First-principles data

| formula | space group | case | experiment | method | result |
|---|---|---|---|---|---|
| (10-12) SrPtAl surface | P-6m2, #187 | - | - | r²SCAN | surface formation energy 0.81 J/m^2 |
| (101) FePtSi surface | Pnma, #62 | - | - | r²SCAN | surface formation energy 1.72 J/m^2 |
| Sn8W8Se41 | P1 | no spin | - | r²SCAN+rVV10 | ΔE_f -0.42 eV/atom |
| Ca5Bi6NiO12Cl6 | Pm, #6 | - | - | r²SCAN+rVV10 | calculated band gap 1.74 eV |
| PbMoO4 (lead molybdenum oxide) | P2/c, #13 | - | PbMoO4 (I41/a): density 6.75 g/cm³ | r²SCAN | mass density 6.69 g/cm3; ΔE vs. competing phases 68 meV/atom; cohesive energy (E_coh) 5.21 eV/atom |
| LiIn4As3 | R-3m, #166 | - | - | r²SCAN+rVV10 | rigidity modulus 18 GPa; Young's modulus E 47 GPa |
| TiCrSn4 | F222, #22 | - | - | r²SCAN | mean atomic volume 21.8 A^3/atom |
| HfVOsAl | F-43m, #216 | - | - | r²SCAN | calculated band gap 0.00 eV |
| spinel Y2MgS4 | - | - | - | TASK | excess of the minimum direct energy gap over E_g (DFT, TASK functional) 0.00 eV |
| CoHfSnO6 | P6322, #182 | - | - | r²SCAN+U+rVV10 | mass density 7.55 g/cm3; ΔE vs. competing phases 220 meV/atom |
| ZnMnO2 | I-42d, #122 | - | - | r²SCAN+U | largest atom-resolved magnetic moment 4.01 μ_B; spontaneous magnetization 0.00 T; energy advantage of parallel spin alignment over the best alternative arrangement -100 meV per magnetic atom |
| VO2(M1) | P21/c | - | - | r²SCAN+U | calculated lowest direct bandgap 0.72 eV |